According to DFT-LDA, ZrHfTi$_2$O$_8$ (space group Pm) has a crystallographic density D$_x$ of 3.728 g cm⁻³, a nearest-neighbor distance averaged over all atoms of 1.872 angstrom, a unit-cell parameter a of 6.194 angstrom, a unit-cell parameter b of 3.857 angstrom, a lattice constant c of 9.203 angstrom and a β (conventional cell) of 90.03 °.

At the DFT (PBEsol) level, RuPtRh$_2$Ni$_2$ (space group C2/m) shows a crystallographic density D$_x$ of 13.39 g cm⁻³, a nearest-neighbor distance averaged over all atoms of 2.587 angstrom, a unit-cell parameter a of 4.581 angstrom, a unit-cell parameter b of 7.870 angstrom, a lattice constant c of 4.522 angstrom and a β (conventional cell) of 109.5 °.